Simulation summary

| crystal | symmetry | case | theory | remark | result |
|---|---|---|---|---|---|
| CuGeP2 | I-42d, #122 | +2% equibiaxial strain in (001) | r2SCAN | - | average DOS within approximately ±0.2 eV of the Fermi level 0.498 states/eV per atom; strain energy E_s 4.597 meV atom⁻¹; average in-plane normal stress (+ tensile, − compressive) 2.086 GPa |
| BaAsF | Cmcm, #63 | - | AM05 | doubtful | average DOS within approximately ±0.2 eV of the Fermi level 0.168 states/eV per atom |
| tin silicide (SnSi3) | Cmcm, #63 | (001) biaxial strain, ε_∥ = -3%, ε_⊥ = 0 | r2SCAN | - | average DOS within approximately ±0.2 eV of the Fermi level 0.093 states/eV per atom; strain energy E_s 26.82 meV atom⁻¹; average in-plane normal stress (+ tensile, − compressive) -6.496 GPa |
| Ca-Cu-Al compound CaCu2Al | P6_3/mmc, #194 | - | PBEsol | - | average DOS within approximately ±0.2 eV of the Fermi level 0.462 states/eV per atom; Hill-averaged shear modulus G_H 32.50 GPa; Young's modulus E in the Hill approximation 82.49 GPa; second-order elastic constant C11 155.6 GPa; second-order elastic constant C12 56.94 GPa; second-order elastic constant C13 20.58 GPa |
| hafnium palladium phosphide (HfPd2P2) | P-3m1, #164 | - | PBEsol | - | average DOS within approximately ±0.2 eV of the Fermi level 0.610 states/eV per atom; Hill-averaged shear modulus G_H 56.85 GPa; Young's modulus E in the Hill approximation 153.1 GPa; second-order elastic constant C11 234.9 GPa; second-order elastic constant C12 119.1 GPa; second-order elastic constant C13 143.3 GPa |
| AgCdBi | C2/m | - | HSE06 | - | average DOS within approximately ±0.2 eV of the Fermi level 0.176 states/eV per atom |
| zinc arsenide (ZnAs) | P-1, #2 | - | PBEsol | - | average DOS within approximately ±0.2 eV of the Fermi level 0.078 states/eV per atom |
| Si2CGe | Pmn2_1, #31 | - | HSE06 | - | average DOS within approximately ±0.2 eV of the Fermi level 0.131 states/eV per atom |
| Nb-Pt compound NbPt3 | Pm-3m, #221 | - | PBEsol+SOC | - | average DOS within approximately ±0.2 eV of the Fermi level 1.343 states/eV per atom; mean magnitude of the group velocity on the Fermi surface 2.170 10⁵ m/s |
| HfPt2SSe5 | P3m1, #156 | - | rVV10 | - | average DOS within approximately ±0.2 eV of the Fermi level 0.077 states/eV per atom; Hill-averaged shear modulus G_H 27.36 GPa; Young's modulus E in the Hill approximation 68.01 GPa; second-order elastic constant C11 139.0 GPa; second-order elastic constant C12 39.16 GPa; second-order elastic constant C13 22.83 GPa |
| tungsten nitride (WN) | P-62m, #189 | - | SOGGA | - | average DOS within approximately ±0.2 eV of the Fermi level 0.799 states/eV per atom |
| InAl3AsBi3 | R3m, #160 | - | r2SCAN | - | average DOS within approximately ±0.2 eV of the Fermi level 0.044 states/eV per atom |